{"formula": "Ti6PdIn", "sg": "Pm-3", "case": "neutral Ti-on-Pd antisite, 32-atom cell, from the pure elements", "xc": "PBEsol", "ΔEf [eV]": 2.24}